We ran PBEsol on HSE06 geometries on a substitutional Ru impurity at the Ge site in rutile GeO2 (P4_2/mnm) (charge +1, spin 3/2, about D2h symmetry, nucleus: Ge with 6 O at 1.85 to 1.91 Å, 2.93 Å from the atom with the most spin, mean of 2 alike) (remark: not a gapped ground state in this method; the isotropic part lacks core polarization) and found that its isotropic hyperfine coupling A_iso of the ⁷³Ge nucleus is -8.64 MHz and its ⁷³Ge axial hyperfine parameter b (defined by A∥ = a + 2b) is -0.40 MHz.

We ran DD-RSH-CAM on Ag on Al's site in AlSb (F-43m) (remark: spin-orbit coupling matters here, and is left out; may be too deep; less sure for a partly filled d or f shell) and found that its double acceptor level (-1/-2) above Ev is 0.81 eV and its double acceptor level (-1/-2) below Ec is 0.98 eV.

When C interstitial migration in Ta2N (P-31m) (at rest C takes a site of N and pushes that atom out, in the fastest direction, within the (001) plane) is calculated with PBEsol + harmonic transition-state theory on rescaled r²SCAN geometries and vibrations (remark: not checked against measurements; the lowest interstitial has a host atom off its site, which may take a high barrier to reach; in the undisturbed crystal it would dissolve less, bind to vacancies more strongly and perhaps move faster; reaching this path from the most stable site may cost more), the log₁₀ D (D in m²/s) at 100 °C is -51.7, the log₁₀ D (D in m²/s) at 400 °C is -31.9, the log₁₀ D (D in m²/s) at 800 °C is -22.8, the activation energy for diffusion from the Arrhenius slope at 400 °C is 3.29 eV and the common logarithm of the diffusion frequency factor D₀ in m²/s at 400 °C is -7.3.

We ran r²SCAN+rVV10 with PBEsol's Born charges and ε∞ on perovskite KTaO3:Na (1 Na_K per 8 f.u.) (stress-free, space group Pm-3m, pseudocubic axes a ≤ b ≤ c, single domain at 0 K and fixed strain) (remark: this method missed its lab check; the soft mode is very sensitive to the pseudopotentials) and found that its εr along c between E = −1 and +1 MV/cm is 146, its induced polarisation along the c axis at 1 MV/cm is 12.86 μC/cm2 and its energy storage density at 1 MV/cm along c is 5.11 J/cm³.

We ran optB86b-vdW on a 0°-aligned GaS bilayer with one layer shifting laterally from AbbA BccB to AbbA CaaC registry (under a vertical pressure of 8 GPa, sites lettered from the bottom, anions in capitals) (remark: the same calculation in r2SCAN+rVV10 missed its lab check) and found that its shear domain-wall width w from the Frenkel-Kontorova (FK) model is 1.84 nm.

When a substitutional Hf impurity at the In site neighboring a native O interstitial in bixbyite In2O3 (Ia-3) (in its lowest form at each charge) is calculated with r2SCAN meta-GGA (remark: not checked against measurements), the minimum principal component of the elastic dipole tensor, charge state +1, Fermi level at the valence band maximum (positive for expansion) is 4.6 eV, the second-largest principal value of the elastic dipole tensor Pij at q = +1 with the Fermi level at the valence band edge (positive sign for expansion) is 5.8 eV and the P_max(q = +1, EF = E_VBM), largest eigenvalue of the elastic dipole tensor (positive = expansion) is 10.0 eV.

We ran ωB97M-V//r²SCAN+rVV10 with a CCSD(T) cluster correction on the reaction C2H4(g) → C2H4* (addition to dangling bonds; one C atom bonds to each site) at the two atoms of one dimer (bare C and bare C) on otherwise H-covered diamond(001)-2×1 (1.01 nm² cell) (remark: not checked against measurements) and found that its adsorption energy of the reactant before it reacts (negative values mean binding) is -0.24 eV and its reaction energy ΔE, separated reactants → product is -3.11 eV.

We ran transition-state theory on HSE06-D3(BJ)//r²SCAN+rVV10 on the etch step (*N)SiF3 + HF(g) + HF(g) → *NH + HF(g) + SiF4(g) (HF breaking the last Si-N back bond, with a second HF as the proton's relay; once the site has reacted with 2 HF) on amorphous Si3N4 with surface concentrations [F] = 4.3 nm⁻² and [NH] = 4.3 nm⁻² (at the Si that starts bonded to F at 1.57, F at 1.57, F at 1.58 and N at 1.68 Å, whose 1.68 Å bond breaks, 1.16 nm² cell) (remark: r2SCAN+rVV10 missed its lab check on barriers; a higher saddle may lie on the way; a proton is already shared or passed in the adsorbed state; its edge-sharing tetrahedra may be unusually reactive; one patch of a glass that a learned potential made; one site of one small amorphous model; the reference surface relaxed to a lower form; the surface is metastable, as it has a lower form) and found that its log10 of the rate constant in s⁻¹ for reaction from the adsorbed state at 25 °C is -11.6, its log10 of the rate constant in s⁻¹ for reaction from the adsorbed state at 250 °C is -1.4 and its log10 of the rate constant in s⁻¹ for reaction from the adsorbed state at 600 °C is 4.1.

We ran r2SCAN meta-GGA on (111) cleavage through a layer of interstitial H in Rh (Fm-3m) (15.99 H per nm² or 1 per primitive cell of the plane, neutral cell, cut between atomic planes 2.19 Å apart) (remark: not checked against measurements) and found that its change in the work of rigid separation from the pure host value, per hydrogen atom is -0.59 eV, its ideal cleavage strength (rigid separation) is 25.3 GPa and its relative change in cohesive strength (peak traction) vs. the pure crystal is -26.4 %.

When Al–Sc co-doped polar o-phase Hf0.5Zr0.5O2 (Pca2_1) with Al on 3.12% and Sc on 3.12% of cation sites, compensated by vacancies on 1.56% of O sites (stress-free, one quasi-random Hf15Zr15AlScO63 cell, uniform polarization reversal with oxygen crossing the cation planes, through Pbcm) is calculated with r²SCAN+rVV10 (remark: not checked against measurements), the ferroelectric switching barrier is 135.8 meV per formula unit, the relative energy of the reversed state (initial state = 0, dopants not redistributed) is 0.3 meV per formula unit and the ½ΔP on switching, c-axis component is 70.6 μC/cm2.

We ran r2SCAN meta-GGA on an O atom (bonded to 3 Ga; 3.82 Å from the defect) at an O vacancy with one H 2.4 Å away (charge -1; as H on metal; the missing O was bonded to 4 Ga; the metals nearest to the vacant site are Ga at 1.2 Å, Ga at 1.5 Å, Ga at 3.2 Å, Ga at 3.4 Å and Ga at 3.4 Å) in amorphous Ga2O3 (remark: such values missed their lab check; a learned potential made the glass; metals trap two of the electrons) and found that its ¹⁷O quadrupole coupling constant (C_Q) is 5.68 MHz and its asymmetry ηQ of the quadrupole coupling tensor is 0.19.

When a substitutional Tc impurity at the Sn site in cassiterite (SnO2) (charge +2, spin 1/2, about D2h symmetry, nucleus: O with 1 Tc at 1.89 Å and 2 Sn at 2.21 Å, 1.89 Å from the atom with the most spin, mean of 2 alike) is calculated with r²SCAN on HSE06 geometries (remark: in a test radical the isotropic part was over 25% off the all-electron value), the ¹⁷O isotropic hyperfine coupling constant is 2.14 MHz and the A_dip(¹⁷O) (A∥ = A_iso + 2A_dip) is 2.32 MHz.

When the product complex of the gas-phase silylation Sc(Me-amd)Cp2 + SiH4 → Sc(SiH3)Cp2 + HMe-amd (singlet; HMe-amd: N,N'-dimethylacetamidine, Me-amd: N,N'-dimethylacetamidinate) is calculated with PW6B95-D3(BJ)//ωB97X-D3(BJ) (remark: not checked against measurements), the H_rel (298 K, separated reactants as zero) is 49.2 kJ/mol.

We ran r²SCAN+rVV10 on a W atom (bonded to 4 N, and to O of the surface) of intact adsorbed W(NtBu)2(NMe2)2 on hydroxylated m-HfO2(-111) slab with 2.3 singly coordinated and 2.3 bridge-bonded OH groups per nm² of surface (coverage 0.57 per nm²) (remark: at best metastable, as a reacted form is lower) and found that its d_min(W–N) is 1.74 Å, its longest W–N bond is 2.17 Å, its adsorbate–surface W–O bond length is 2.18 Å and its height above the topmost non-hydrogen atom of the adsorbate-free surface is 1.2 Å.

We ran HSE06 ΔSCF on r²SCAN+rVV10 geometries on a surface Ti atom (bonded to 6 O; 1.5 Å below the adsorbate-free surface's top heavy atom) beside reacted NF3 (split into NO (with O from the slab, with no bond to the surface) and 3 × F (on Ti)) on hydroxylated anatase TiO2(001) at a terminal OH coverage of 4.7 nm⁻² (coverage 0.78 per nm²) (remark: its lab check passed, but had no case like this; the real surface's full reconstruction is left out; other products may be lower; less sure for a transition metal in a compound) and found that its Ti 2p3/2 binding energy shift relative to the substrate peak is -0.12 eV.

When a bilayer of ZrSSe (S-Zr-Se from the bottom) on HfSe2 sliding from AbC AbC to AbC BcA stacking (sites lettered from the bottom, anions in capitals, strained to a common lattice) is calculated with HSE06-D3(BJ) on r²SCAN+rVV10 geometries (remark: not checked against measurements), the change in electrostatic potential difference across the slab (vacuum above minus vacuum below) is -39.7 mV and the switchable 2D sheet polarization (half the size of the change in dipole per area normal to the plane) is 0.176 pC/m.

We ran HSE06 hybrid DFT on an O vacancy holding one H in amorphous Ga-Sn-Zn oxide (Ga:Sn:Zn = 1:2:4) (mean over sites, Fermi level at the conduction band minimum, against ½O2 and ½H2) (remark: a learned potential made the glass; not checked against measurements; some of its traps are shallow in r2SCAN, and may ionise in a larger cell; at some sites another trap is over 1 eV lower) and found that its charged-state formation energy (q = -1) is 3.87 eV.

We ran ωB97X-D3(BJ) on the reactant complex of the gas-phase abstraction Rh(MeCp)(chd) + H → Rh(cyclo[CH2CHCHCHCHCH])(MeCp) + H2 (doublet; chd: 1,3-cyclohexadiene) and found that its entropy change from the isolated reactants at 298 K and 1 bar is -89.2 J/(mol K), its rhodium–hydrogen interatomic distance for the additional bond joining the reactants is 1.56 Å, its bond order (Mayer) of the additional Rh···H bonding interaction between the reactants is 0.87, its net charge of the first reactant fragment from Hirshfeld population analysis is 0.10 e and its integrated spin density on the atoms of reactant 1 is 0.98.

We ran rev-vdW-DF2 on AbA BcB-stacked Janus bilayer MoSSe (S-Mo-Se/Se-Mo-S) (under a vertical pressure of 4 GPa, sites lettered from the bottom, anions in capitals) (remark: not checked against measurements; sensitive to the choice of valence shells) and found that its vertical distance between the nearest atomic planes of adjacent layers is 2.868 Å.

When WS2, 5 layers, AbA/BaB/CbC/BaB/AbA stacking (sites lettered from the bottom, anions in capitals) is calculated with optB86b-vdW (remark: not checked against measurements; this method probably binds layers somewhat too strongly), the interlayer binding energy per interface is 25.26 meV/Å².

When a substitutional P impurity at the Si site neighboring a Si-site vacancy in beta-SiC (3C polytype, charge 0, spin 3/2, about Cs symmetry, nucleus: Si with 4 C at 1.84 to 1.90 Å, 1.84 Å from the atom with the most spin, mean of 2 alike) is calculated with PBEsol on HSE06 geometries (remark: the isotropic part lacks core polarization), the Fermi-contact hyperfine coupling a for silicon-29 is 7.36 MHz and the anisotropic HF interaction constant b for ²⁹Si (defined by A∥ = a + 2b) is 0.06 MHz.

We ran r²SCAN+rVV10 on a C atom (bonded to O and 2 C; one of 2 alike) of intact adsorbed acetylacetone (enol) on hydroxylated α-Al2O3(0001), with 5.1 terminal OH and 5.1 bridging OH per nm² (coverage 0.73 per nm²) (remark: a bond of the surface opens) and found that its bond length d(C-O) is 1.31 Å, its C-C bond length (min) is 1.38 Å, its longest C–C bond is 1.49 Å and its height above the topmost non-hydrogen atom of the adsorbate-free surface is 1.6 Å.

We ran r²SCAN + T-matrix and Boltzmann transport on a substitutional Pb impurity at the Ga site in wurtzite GaN (P6_3mc) (charge -1, no free-carrier scattering, 1e20 defects/cm³, averaged over directions) (remark: this method missed its lab check on dopants that give free carriers; the defect's scattering is probably a little low) and found that its κL at 200 K is 98.0 W/(m·K), its κL at 400 K is 62.7 W/(m·K) and its κL at 600 K is 48.5 W/(m·K).

When C on B's site next to C on B's site in BN (F-43m) (in its lowest form at each charge) is calculated with HSE06 hybrid DFT (remark: not checked against measurements), the defect level E(+1/0) − Ev, hydrostatic strain with ΔV/V₀ = -1.5% is 4.206 eV, the defect level E(+1/0) − Ev, hydrostatic strain with ΔV/V₀ = +1.5% is 4.016 eV, the defect level (+1/0) above Ev with -2% biaxial strain in the (001) plane, in the energetically preferred orientation is 4.065 eV, the defect level (+1/0) above Ev with +2% biaxial strain in the (001) plane, in the energetically preferred orientation is 3.700 eV, the ε(+1/0) − E_VBM for the lowest-energy orientation under [110] uniaxial stress at -1% strain is 4.054 eV and the ε(+1/0) − E_VBM for the lowest-energy orientation under [110] uniaxial stress at +1% strain is 4.060 eV.

When HI adsorbed on F-precovered Ir(111) with 13.6 F atoms per nm² (1.03 nm² cell) is calculated with r²SCAN+rVV10//rev-vdW-DF2 (remark: the same calculation in rev-vdW-DF2 missed its lab check on clean surfaces; an adsorbed state may be short-lived), the Ead (negative = bound) is -1.82 eV.

We ran LAK on r²SCAN geometries on an O atom (bonded to 4 In; 3.60 Å from the defect) at an O vacancy holding one H (charge -1; as H on metal; the missing O was bonded to 4 In; nearest metals In at 1.9 Å, In at 1.9 Å, In at 2.2 Å, In at 2.7 Å and In at 3.9 Å) in amorphous In-Ga-Zn oxide (In:Ga:Zn = 4:1:1) (remark: such values missed their lab check; a learned potential made the glass; it may ionize in a larger cell; metals trap two of the electrons, and in HSE06 such forms are almost never as stable as charge +1; the sign means little, as η is near 1) and found that its ¹⁷O quadrupole coupling constant (C_Q) is -2.90 MHz.

We ran rev-vdW-DF2 on CH3C(CH3)NCH(a) → CH3C(CH3)N(a) + CH(a) at the Al-terminated NiAl(100) surface (remark: this method missed its lab check; a structure isn't fully relaxed) and found that its activation barrier relative to the adsorbed reactant is 0.91 eV.

When the reaction H2* → 2 H* on Ru(10-15) precovered with 1.8 dmpd per nm² (1.69 nm² cell, dmpd: 2,4-dimethylpentadienyl) is calculated with harmonic transition-state theory on rev-vdW-DF2 (remark: this method missed its lab check on clean surfaces' barriers; any barrier to entering the layer is left out), the common logarithm of the reaction probability per surface collision from the gas phase at 300 °C, layer blocking not included is 0.0.

We ran r²SCAN+rVV10 on a bilayer of GaSe-type Ga2SSe (Se-Ga-Ga-S from the bottom) on HfS2 in AbC AccA stacking (sites lettered from the bottom, anions in capitals, strained to a common lattice) (remark: not checked against measurements) and found that its vertical distance between the nearest atomic planes of adjacent layers is 3.175 Å, its dipole potential step (upper vacuum relative to lower vacuum) is -172.8 mV, its rigid-layer shear mode frequency is 14.7 cm⁻¹, its layer-breathing mode (LBM) frequency for rigid layers is 29.4 cm⁻¹ and its 2D electron density lost by the bottom layer to the top layer is -1.27 ×10¹² cm⁻².

When H_i defect in amorphous Al-Sn-Zn oxide, cation ratio Al:Sn:Zn = 1:2:4 (charge +1, as a hydroxyl whose O is bonded to Zn at 1.99 Å, Zn at 2.15 Å, Zn at 2.16 Å, with the next O 2.35 Å from H) is calculated with r2SCAN meta-GGA (remark: a learned potential made the glass; this method's wavenumbers just missed their lab check), the O-H stretching mode frequency (harmonic) is 3707 cm⁻¹, the d(O–H) is 0.967 Å and the Bader charge of H is 0.57 e.

When an N atom (in C8H24N4Ta; bonded to 2 C and Ta; N-C 1.45 to 1.46 Å, N-Ta 1.97 Å) of reacted Ta(NMe2)5 (split into C8H24N4Ta (on Ge) and C2H6N (on Ge)) on bare Ge(100) slab with p(2×2) dimer buckling (coverage 0.78 per nm²) is calculated with r²SCAN on r²SCAN+rVV10 geometries (remark: other products may be lower), the ground-state partial charge on N from Bader analysis is -1.27 e, the atoms-in-molecules (AIM) charge on N with the core vacancy present and its charge counted is -1.19 e and the number of electrons gained by the adsorbate on core-hole formation from Bader analysis, which overestimates the charge transfer is 0.28.

We ran r2SCAN meta-GGA on an O vacancy near the interface of SiO2 on Si0.5Ge0.5(001) strained to Si (0.4 Å into the amorphous SiO2 from interface 1, at a site bonded to 2 Si) (remark: one site in one model; the same calculation in HSE06 missed its lab check) and found that its effective U for charge state +1 is -2.76 eV.